Calculated properties

| compound | symmetry | system | method | result |
|---|---|---|---|---|
| orthorhombic Al₄PtCoRu₂ | Cmmm | Pt_Ru⁰, 32 atoms/cell | BEEF-vdW | density of states within about 0.4 eV of the Fermi energy 0.306 states/eV per atom; spin polarisation near the Fermi level 3.11 %; total spin magnetic moment of the cell 1.369 Bohr magnetons; max. atomic spin moment ms 0.530 Bohr magnetons |
| cubic Ni₃VSe₄ | P4̄3m | - | r2SCAN+rVV10 | density of states within about 0.4 eV of the Fermi energy 0.857 states/eV per atom |
| Pd2Ni2GeSi | P4mm | - | r2SCAN+rVV10 | density of states within about 0.4 eV of the Fermi energy 0.190 states/eV per atom |
| Pd3InAs | P1 | Ge substituting for In (site 1 of 2), 1 in 6 | PBEsol | density of states within about 0.4 eV of the Fermi energy 0.388 states/eV per atom |
| tetragonal Ag₇MgBa₂ | P4̄m2 | Au_Mg, 1 of 4 replaced | LDA | density of states within about 0.4 eV of the Fermi energy 0.365 states/eV per atom |
| orthorhombic Zn₂AuCu₅Ba₈ | Fmm2 | - | PBEsol | density of states within about 0.4 eV of the Fermi energy 0.766 states/eV per atom; energy relative to the composition-weighted average of Ba₄Au₃Zn and Ba₄Cu₃Zn in their Pmm2 forms 0.217 meV per atom |
| trigonal Al₃Cu₂ | P3̄m1 | - | SCAN | density of states within about 0.4 eV of the Fermi energy 0.250 states/eV per atom |
| orthorhombic GaPd₅Pt₆ | Immm | - | PBEsol | density of states within about 0.4 eV of the Fermi energy 1.199 states/eV per atom |
| tetragonal WN (tungsten mononitride) | I4₁md | - | PBEsol | density of states within about 0.4 eV of the Fermi energy 0.408 states/eV per atom |
| VNi2Al | Fm-3m | Sn substituting for Al, 1 in 8 | r2SCAN+SOC | density of states within about 0.4 eV of the Fermi energy 0.901 states/eV per atom |
| tetragonal Pd₉FeMg₂ | P4/mmm | Fe_Pd⁰ (site 1 of 4), 48 atoms/cell | PBEsol | density of states within about 0.4 eV of the Fermi energy 0.836 states/eV per atom; spin polarisation near the Fermi level -13.44 %; total spin magnetic moment of the cell 18.93 Bohr magnetons; max. atomic spin moment ms 3.154 Bohr magnetons |
| tetragonal AuRu₂Y₃ | P4/mmm | Li_Au, 1 of 4 replaced | HSE06 | density of states within about 0.4 eV of the Fermi energy 0.425 states/eV per atom |
| PdNiGe2 | P21/m | Ga substituting for Ge (8-fold site), 25% Ga | vdW-DF-cx | density of states within about 0.4 eV of the Fermi energy 0.302 states/eV per atom |
| tetragonal Ag₄TiSc | P4/mmm | Pt_Ag (next to 5 Ag, 4 Sc and 1 Ti), 1 of 16 replaced | PBEsol | density of states within about 0.4 eV of the Fermi energy 0.517 states/eV per atom; spin polarisation near the Fermi level 13.10 %; total spin magnetic moment of the cell 2.287 Bohr magnetons; max. atomic spin moment ms 0.474 Bohr magnetons |
| tetragonal Ni₆GeTe₂ | I4mm | Se_Te (8-fold site), 1 of 8 replaced | r2SCAN+SOC | density of states within about 0.4 eV of the Fermi energy 0.649 states/eV per atom |
| trigonal AlGa₂N₂As | P3m1 | Si_Al (3-fold site), 1 of 6 replaced | r2SCAN+D4 | density of states within about 0.4 eV of the Fermi energy 0.153 states/eV per atom |
| rock-salt VN | Fm-3m | - | WC | density of states within about 0.4 eV of the Fermi energy 0.872 states/eV per atom |
| tetragonal AuNbTi | P4/nmm | - | WC | density of states within about 0.4 eV of the Fermi energy 0.900 states/eV per atom |
| orthorhombic TiZr₂HfN₂ | Amm2 | S_N (next to 2 Hf, 2 Ti and 2 Zr), 1 of 8 replaced | r²SCAN | density of states within about 0.4 eV of the Fermi energy 0.449 states/eV per atom |
| Zr3Ni4Si4 | Immm | neutral Si interstitial, 33-atom cell | LDA | density of states within about 0.4 eV of the Fermi energy 0.446 states/eV per atom |
| tetragonal InAgMg₂Ba | I4mm | Oᵢ⁰, 45 atoms/cell | PBEsol | density of states within about 0.4 eV of the Fermi energy 0.654 states/eV per atom |
| rhombohedral TiNb₂Hf₂C₅ | R3m | V_Hf⁰ (site 2 of 2), 40 atoms/cell | PBEsol | density of states within about 0.4 eV of the Fermi energy 0.248 states/eV per atom |
| orthorhombic Rh₂MoW | Pmm2 | W_Rh⁰ (site 2 of 2), 32 atoms/cell | HSE06 | density of states within about 0.4 eV of the Fermi energy 0.634 states/eV per atom |
| A15 V3Sn | Pm-3n | - | OFR2 | density of states within about 0.4 eV of the Fermi energy 1.325 states/eV per atom |